{"compound": "TbPd2Ge2", "space_group": "I4/mmm", "system": "(100) surface, 8.4 Å film", "method": "DFT-PBEsol", "magnetization M [μ_B/atom]": 1.18}
{"compound": "VMnRuCo", "space_group": "F-43m", "system": "(110) surface, 4.1 Å film", "method": "DFT (LDA)", "remark": "doubtful", "magnetization M [μ_B/atom]": 0.88}
{"compound": "Mn2Au10AlIn", "space_group": "I4/mmm, no. 139", "method": "DFT (LDA)", "magnetization M [μ_B/atom]": 0.61}
{"compound": "FeSi-type chromium monogermanide", "method": "DFT (LDA)", "magnetization M [μ_B/atom]": 0.16}
{"compound": "BaMnPF(100) slab", "space_group": "P4/nmm, no. 129", "system": "3.9 Å film", "method": "r²SCAN+rVV10", "magnetization M [μ_B/atom]": 1.00}
{"compound": "Co3Si(100) slab", "space_group": "I4/mmm, no. 139", "system": "5.3 Å film", "method": "BLYP", "magnetization M [μ_B/atom]": 0.78}
{"compound": "U2Ir2Sn", "space_group": "P4/mbm, no. 127", "method": "hybrid DFT (HSE06)", "magnetization M [μ_B/atom]": 0.86}
{"compound": "Fe5PtPd4", "space_group": "P4/mmm, no. 123", "method": "HISS", "magnetization M [μ_B/atom]": 1.82}
{"compound": "Gd2O3 (gadolinium oxide)", "system": "thin (0001)-oriented layer, about 12 Å thick, with Se for the outermost O", "method": "LDA (VWN)", "magnetization M [μ_B/atom]": 2.80}
{"compound": "CaPdMnGe2", "space_group": "I-4m2, no. 119", "method": "DFT-PBEsol", "magnetization M [μ_B/atom]": 0.59}
{"compound": "PuIn(110) slab", "space_group": "P4/mmm, no. 123", "system": "6.6 Å film", "method": "DFT (LDA)", "magnetization M [μ_B/atom]": 2.78}
{"compound": "YFe4Sn6", "system": "thin (001)-oriented layer, about 9 Å thick (on the ordered crystal's own axes)", "method": "HISS", "magnetization M [μ_B/atom]": 0.91}
{"compound": "Fe4PtNi", "system": "thin (110)-oriented layer, about 8 Å thick (on the ordered crystal's own axes)", "method": "HSEsol", "magnetization M [μ_B/atom]": 2.29}
{"compound": "Ti2VSe6", "space_group": "C2/m, no. 12", "method": "HSE06+D3(BJ)", "magnetization M [μ_B/atom]": 0.18}
{"compound": "Sc3FeC4(100) slab", "space_group": "Immm, no. 71", "system": "5.0 Å film", "method": "DFT (r2SCAN)", "magnetization M [μ_B/atom]": 0.39}
{"compound": "AgFeO2 (silver ferrite)", "space_group": "C2/c, no. 15", "method": "HISS", "remark": "doubtful: the run may have ended in a false, metastable or unconverged electronic or spin state", "magnetization M [μ_B/atom]": 0.25}